First-principles data

DFT (PBE) gives cubic Nb3Ta (space group No. 225) an electronic DOS in a window of about ±0.4 eV centered on the Fermi energy of 1.392 states/eV per atom, a shear modulus (VRH average) of 40.59 GPa, an E_VRH of 113.1 GPa, a max. Γ phonon freq. (computed cell) of 202.2 cm-1, a ΔE_mix vs. Im-3m Ta and Im-3m Nb of -1.756 meV/atom and a Hill-averaged Poisson ratio of 0.393.
DFT (r2SCAN) gives orthorhombic BaH2(010) (space group No. 62) (film 8.2 angstroms in thickness) an electron affinity (EA) of 0.78 eV.
DFT-LDA gives hexagonal O2Si (space group No. 181) (remark: doubtful: it includes the strain energy of another functional's geometry) a formation energy from the elements of -3.11 eV/atom. Experiment gives O2Si (α) a formation enthalpy of -910.7 kJ/mol (single crystal, 298.15 K, calorimetry).
PET-OMat-S (machine-learned potential) gives neutral lanthanum on the gold site in tetragonal Au2LaSi2 (space group No. 139) (25-atom cell, chemical potentials of the pure elements) (remark: doubtful: the cell, or its vacuum, may be too small for this result) a formation enthalpy of 1.68 eV.
DFT (r2SCAN) predicts that neutral germanium on the tungsten site (next to 2 Ge and 8 Si) in tetragonal GeMoSi7W3 (space group No. 107) (24-atom cell, chemical potentials of the pure elements) (remark: doubtful: it includes the strain energy of another functional's geometry) has a formation enthalpy of 5.71 eV.
r²SCAN+rVV10 gives a neutral antimony monovacancy (site 2 of 2) in rhombohedral GeS4Sb2 (space group No. 160) (simulation box of 28 atoms) an average nearest-neighbor outward relaxation at the defect site of 0.113 Å and a max. displacement of host atoms of 0.544 Å.
PET-MAD-S 1.6 (machine-learned potential) predicts that monoclinic AlAs5Ga7Sb3 (space group No. 6) has a bulk modulus B_0 of 59 GPa.
DFT (PBEsol) gives monoclinic CuS4Zn (space group No. 14) a formation energy from the elements of -0.31 eV/atom.
DFT (r2SCAN) predicts that 2H-CSi(10-10) (space group No. 186) (H-passivated thin film, t = 13.3 Å) has a surface energy referenced to the bulk and molecular H2 of 0.009 J/m2.
PBEsol+D3(BJ) predicts that tetragonal Cd2SSe(110) (space group No. 123) (film 13.8 angstroms in thickness) (remark: doubtful) has a work function Φ of 5.09 eV.
optB88-vdW predicts that trigonal GeMg3N3P3Si2 (space group No. 157) has an average volume per atom of 16.6 Å3/atom.
DFT (PBE) predicts that a neutral S vacancy (next to 3 W) in WSnS2Se2 (space group P3m1) (24-atom cell, from the pure elements) (remark: doubtful: it includes the strain energy of another functional's geometry) has a formation enthalpy of 3.80 eV.
DFT (r2SCAN) predicts that a neutral indium monovacancy (next to 1 P and 3 Sb) in monoclinic AsIn5P2Sb2 (space group No. 8) (30-atom cell, chemical potentials of the pure elements) (remark: doubtful) has a formation enthalpy of 2.38 eV.
DFT (PBE) predicts that orthorhombic Nb2Sn2Ta3Zr (space group No. 25) has an electronic DOS in a window of about ±0.4 eV centered on the Fermi energy of 1.075 states/eV per atom.
rev-vdW-DF2 predicts that a neutral antimony monovacancy (site 3 of 3) in trigonal Bi3S2Sb3Se4 (space group No. 156) (simulation box of 36 atoms) has an electronic DOS in a window of about ±0.4 eV centered on the Fermi energy of 0.304 states/eV per atom.
PBE+D3 predicts that a 2D slab of rhombohedral BiSbSe3 (space group No. 160) (2-layer) (remark: doubtful) has an IP of 5.33 eV.